At the r2SCAN level, trigonal Ca1 F6 Sn1 in #149 (pressurized to 8 GPa) (remark: without LO-TO splitting) shows a maximum zone-center phonon frequency (no LO-TO splitting) of 631 cm^-1. According to r2SCAN, orthorhombic In1 Mg2 Rh3 in #65 (-1.5% [100] uniaxial strain) (remark: without LO-TO splitting) has a maximum zone-center phonon frequency (no LO-TO splitting) of 314 cm^-1. According to PET-MAD-S 1.6 (machine-learned potential), trigonal Co9 Ta2 Ti1 in #164 (+3% equibiaxial strain in (0001)) (remark: without LO-TO splitting) has a maximum zone-center phonon frequency (no LO-TO splitting) of 277 cm^-1. At the HSE06 level, tetragonal P1 S1 Sc1 in #129 (remark: without LO-TO splitting) shows a maximum zone-center phonon frequency (no LO-TO splitting) of 331 cm^-1. At the PET-MAD-S 1.6 (machine-learned potential) level, orthorhombic Al3 As5 Ga2 in #44 (remark: without LO-TO splitting) shows a maximum zone-center phonon frequency (no LO-TO splitting) of 365 cm^-1. At the PET-MAD-S 1.6+D3(BJ) (machine-learned potential) level, monoclinic Bi1 Br6 Rh1 in #5 (remark: without LO-TO splitting) shows a maximum zone-center phonon frequency (no LO-TO splitting) of 246 cm^-1. According to PET-OMAD-S (machine-learned potential), NbCo2Cu in Fm-3m (+0.75% biaxial strain in the (001) plane) (remark: without LO-TO splitting) has a maximum zone-center phonon frequency (no LO-TO splitting) of 240 cm^-1. At the HSE06 level, cubic Cu1 Pb1 Rh1 Ti1 in #216 (remark: without LO-TO splitting) shows a maximum zone-center phonon frequency (no LO-TO splitting) of 196 cm^-1. According to PBEsol, tetragonal Al4 Fe1 Mn3 in #123 (+3% (110) biaxial strain, out-of-plane dimension fixed) (remark: without LO-TO splitting) has a maximum zone-center phonon frequency (no LO-TO splitting) of 348 cm^-1. According to PET-OMAD-S (machine-learned potential), Hf2Si in I4/mcm (+1.2% biaxial strain in the (001) plane) (remark: without LO-TO splitting) has a maximum zone-center phonon frequency (no LO-TO splitting) of 332 cm^-1. According to PBEsol, Ca2FeCo3Si2P2 in C2 (+2.4% biaxial strain in the (001) plane) (remark: without LO-TO splitting) has a maximum zone-center phonon frequency (no LO-TO splitting) of 401 cm^-1. At the r2SCAN level, rhombohedral Ag2 Pd1 Sn4 in #166 (fixed PdCu₂Sn₄ cell) (remark: without LO-TO splitting) shows a maximum zone-center phonon frequency (no LO-TO splitting) of 249 cm^-1.